cubic carbon (Fd-3m, no. 227), H_i at the 30° Shockley partial, Burgers vector 1/6⟨112⟩, line along ⟨110⟩, glide plane (111), core structure: glide set, with its core atoms paired along the line, one defect per 10.1 Å of line
functional: r2SCAN meta-GGA
d_min(H–X) in bulk, X = any neighboring atom, charge state 0: 1.13 Å
q_Löwdin(H), bulk, defect charge 0: 0.22 e
Hirshfeld magnetic moment of H in the bulk in charge state 0: 0.04 Bohr magnetons
defect-induced volume change upon relaxation in the bulk, charge 0: 5.0 Å³